At the HSE level, Li4Ga4S4TeSe3 [P1] shows a density of 3.707 g/cm³, a mean distance to the nearest neighbour of 2.370 Å, a lattice constant a of 6.702 Å, a lattice constant b of 6.758 Å, a lattice constant c of 8.189 Å and a mean distance from Te to its 4 nearest neighbours of 2.644 Å. According to HSE, Ti5In (010) [Amm2] (slab thickness = 4.4 Å) (remark: doubtful: it includes the strain energy of another functional's geometry) has a surface energy of 1.80 J/m². According to GGA-PBEsol, NaLiZnTe2 [P3m1] has an electron effective mass of 0.11 electron masses. At the OFR2 level, Pt5Ni3Si8 [Pm] shows a density of states within about 0.4 eV of the Fermi level of 0.268 states/eV per atom. According to WC, MgZnSiO4 [Cm] has an electron effective mass of 0.35 electron masses. At the MACE-MPA-0 (machine-learned potential) level, LaLuAl2O6 [P4/mmm] shows a volume of 10.5 Å³ per atom. At the rev-vdW-DF2 level, HfSHBr [R3m] shows a volume of 17.5 Å³ per atom. According to r²SCAN, YAu2 (001) [I4/mmm] (slab thickness = 17.9 Å) has a density of states within about 0.2 eV of the Fermi level of 0.510 states/eV per atom. According to GGA-PBEsol, SnGeTe3 (010) [Ima2] (slab thickness = 12.6 Å) has a mean distance to the nearest neighbour of 2.812 Å, a distance between the film's outermost nuclei of 10.12 Å and a shortest distance between two atoms of 2.718 Å. At the PET-OMat-S (machine-learned potential) level, a Sr_Cd center in stannite-type Cu2CdSnTe4 (1 out of 4) shows a substitution energy of -1.43 eV. At the HSE level, Cd3SnSe4 (100) [I-42m] (slab thickness = 12.5 Å) shows a mean distance to the nearest neighbour of 2.578 Å, a distance between the film's outermost nuclei of 12.02 Å and a shortest distance between two atoms of 2.488 Å. According to HSE, a film, in (101) orientation, of Fe4CoSi (about 11 Å thick, orientation given in the ordered crystal's axes, with nickel in place of the outermost iron) (remark: doubtful) has a work function of 4.04 eV.